DFT results

Ba2GeSe4 (Ama2), -2.4% biaxial strain in the (001) plane, other dimensions held | PBEsol | strain energy 6.819 meV/atom | mean in-plane stress (negative in compression) -1.542 GPa
BaAu3 (R-3m) | HSE06 | min. optical phonon freq. at Γ (imag. as negative) 38.84 cm^-1
LiNbO3-type ZnGeO3, -1% uniaxial strain along [11-20] | LDA | calculated E_g^dir 1.884 eV
Mg3HgTe4 (P-43m) | r2SCAN | ν (Hill average) 0.341 | speed of sound (longitudinal, polycrystalline) 3.444 km s⁻¹ | shear sound speed (polycrystalline) 1.694 km s⁻¹ | Debye temperature Θ_D from the average sound velocity 174.5 K
ZnHg3Te4 (R3m) | PBEsol | formation enthalpy -0.19 eV per atom
Cs2CaCdP2 (P-4m2) | PBEsol (remark: doubtful) | ε_∞ (isotropic average) 7.454 | mean phonon thermal conductivity κ_ph at a temperature of 300 K 1.362 W/(m·K) | phonon thermal conductivity perpendicular to the c-axis at 300 K 1.680 W/(m·K) | κ_L,c(300 K) 0.727 W/(m·K) | isotropic average of the lattice thermal conductivity tensor at 300 K in the absence of isotopic disorder 1.368 W/(m·K) | long-wavelength refractive index n_∞ averaged over polarisation directions 2.730
BaPdCuGa (R3m) | TM | electronic DOS in a window of about ±0.2 eV centered on the Fermi energy 0.643 states/eV per atom | mean carrier speed at the Fermi energy 4.858 10⁵ m/s
GaBP2 (P3m1) | PBEsol (remark: without LO-TO splitting) | top zone-centre optical mode 708 cm^-1
BaMgIn3 (I-4m2), +1% biaxial strain in the (001) plane | r2SCAN | min. optical phonon freq. at Γ (imag. as negative) 45.36 cm^-1
Hf3TaN (Pm-3m) | r2SCAN | formation enthalpy -0.76 eV per atom
Ru4AlSn3 (Im-3m) | SCAN (remark: doubtful: it includes the strain energy of another functional's geometry) | mixing energy relative to RuAl and RuSn in the Pm-3m structure -15.23 meV/atom
InGa2AlAs4 (Amm2), -2% uniaxial strain along [100] | r²SCAN+D4 | strain energy 3.341 meV/atom | stress along the uniaxial loading direction (positive for tension) -2.266 GPa